FrAgMgS2 in #67 was studied in r2SCAN+rVV10 shifted to the HSE06 gap, where its n (E ∥ a, λ = 589 nm) equals 2.22, its n_b(589 nm) equals 2.17 and its refractive index for 589 nm light polarised parallel to the c-axis equals 2.24.

Within DFT (r2SCAN), CaRh2Zn9 in #141 is found to have an Im ε_inter at ħω = 0.5 eV of 137, an Im ε_inter at ħω = 0.75 eV of 81, an Im ε_inter at ħω = 1 eV of 47, an Im ε_inter at ħω = 1.25 eV of 28, an Im ε_inter at ħω = 1.5 eV of 23 and an Im ε_inter at ħω = 2 eV of 16.

Within DFT (r2SCAN), Ra3Bi2MgO9 in P-3m1 is found to have a shortest Bi–O bond length of 2.07 Å, a shortest Mg–O bond length of 2.14 Å and a shortest Ra–O bond length of 2.99 Å.

Within DFT (r2SCAN), Y4Ir7Si6 in #229 is found to have a volume per atom of 17 A^3/atom.

TiVP2 in #164 was studied in DFT (r2SCAN), where its shear elastic modulus equals 89.6 GPa, its E-modulus equals 217 GPa, its negative ratio of transverse to axial strain equals 0.21, its mass density equals 4.41 g/cm^3, its incompressibility K equals 121 GPa and its A_U equals 1.3.

Within DFT (r2SCAN), VPdAu in C2/c is found to have an average QTAIM atomic volume of V of 10.8 Å^3, an average QTAIM atomic volume of Pd of 16.8 Å^3 and an average QTAIM atomic volume of Au of 19.1 Å^3.

Within DFT (r2SCAN), ScHfB4 in #71 is found to have a volume per atom of 10 A^3/atom.

Within r2SCAN+U shifted to the HSE06 gap, Cs2UCl4F2 in P-1 is found to have a long-wavelength refractive index of 1.63, an optical permittivity ε_opt of 2.67, a real refractive index (589 nm) of 1.65, a birefringence in the long-wavelength limit of 0.066, a Δn at 589 nm of 0.073 and an Abbe no. of 47.

Ba2Mn2P2N in #12 was studied in DFT (r2SCAN), where its Ba 5p PDOS per atom integrated over occupied states equals 6.0, its normalized first moment of the occupied Ba 5p projected density of states about E_F equals -13.14 eV, its Mn 3d PDOS per atom integrated over occupied states equals 5.5, its normalized first moment of the occupied Mn 3d projected density of states about E_F equals -2.64 eV, its P 3p PDOS per atom integrated over occupied states equals 4.4 and its normalized first moment of the occupied P 3p projected density of states about E_F equals -2.58 eV.

sodium cyanate in #160 was studied in DFT (r2SCAN), where its C 2p PDOS per atom integrated over occupied states equals 1.9, its DOS-weighted average of E − E_VBM over occupied C 2p states equals -4.38 eV, its O 2p PDOS per atom integrated over occupied states equals 4.7, its DOS-weighted average of E − E_VBM over occupied O 2p states equals -4.05 eV, its N 2p PDOS per atom integrated over occupied states equals 3.9 and its DOS-weighted average of E − E_VBM over occupied N 2p states equals -1.86 eV.

Na2Cr2TiTe6 in #12 was studied in hybrid DFT (HSE06), where its theoretical VBM–CBM gap equals 0.2 eV.

Within DFT (r2SCAN), Ta2W in #139 is found to have a Ta 5d PDOS at E_F (states/eV/Ta atom) of 0.71 and a W 5d PDOS at E_F (states/eV/W atom) of 0.85.

Sc8PtCu2 in #12 was studied in DFT (r2SCAN), where its theoretical band gap with SOC equals 0.00 eV.

Within r2SCAN+U shifted to the HSE06 gap, Li6MnFe(CO3)2(PO4)2 in Pm is found to have a direct absorption onset at α = 1 μm⁻¹ of 5.88 eV, a theoretical energy difference ΔE (absorption onset minus band gap) of 1.54 eV, a direct absorption onset at α = 10 μm⁻¹ of 6.28 eV, a linear absorption coefficient (direct transitions, 589 nm) of 0.00 per μm and an ideal solar cell efficiency for a 0.5 μm thick absorber with direct absorption only of 0.0 %.

Within DFT (r2SCAN), CoC2N4H2 in Pnnm is found to have a total magnetic moment per atom of 0.3 Bohr magnetons per atom.

Within DFT (r2SCAN), ScRh2Ir in Cmmm is found to have a shortest Rh–Ir bond length of 2.73 Å and a shortest Sc–Rh bond length of 2.73 Å.